Simulation summary

Formula & System & Method & Result \\
\hline
gaseous MgCl(NEt2) & name: chloro(diethylamido)magnesium & ωB97X-D3(BJ) & interatomic distance d(Mg-Cl) 2.186 Å; interatomic distance d(Mg-N) 1.890 Å; ∠Cl–Mg–N 180 ° \\
gaseous MgCl(OtBu)⁻ & doublet, anion of: (tert-butoxo)chloromagnesium & ωB97X-D3(BJ) & interatomic distance d(Mg-Cl) 2.326 Å; interatomic distance d(Mg-O) 1.867 Å; ∠Cl–Mg–O 117 ° \\